Task: estimate the PET-OMat-S (machine-learned potential) result for Co₄ZrTiSi₄ (Pmmn) (2/2 superlattice).
Answer: shear modulus (Hill average) 85.72 GPa, Young's modulus (Hill average) 220.8 GPa, Poisson's ratio (Hill average) 0.288, longitudinal speed of sound in a polycrystal 6.855 km/s, transverse speed of sound in a polycrystal 3.742 km/s and elastic Debye temperature 525.6 K

Task: estimate the PET-OMat-S (machine-learned potential) result for Be₄IrAl (F4̄3m).
Answer: shear modulus (Hill average) 162.3 GPa, Young's modulus (Hill average) 379.3 GPa, elastic constant C11 423.0 GPa, elastic constant C12 74.42 GPa, elastic constant C44 154.8 GPa and highest zone-centre vibration of the computed cell 787.4 cm⁻¹